When a single Si adatom on Ir(110) is calculated with transition-state theory on r²SCAN+rVV10 with PBEsol's prefactor (remark: this method missed its lab check on barriers; the program warned about an electronic state; the slab's magnetism may be an artefact), the jump rate per path in the next-easiest direction after the easiest at 25 °C is 3.3e-07 s⁻¹, the jump rate per path in the next-easiest direction after the easiest at 100 °C is 0.0021 s⁻¹, the jump rate per path in the next-easiest direction after the easiest at 250 °C is 45 s⁻¹ and the jump rate per path in the next-easiest direction after the easiest at 400 °C is 11000 s⁻¹.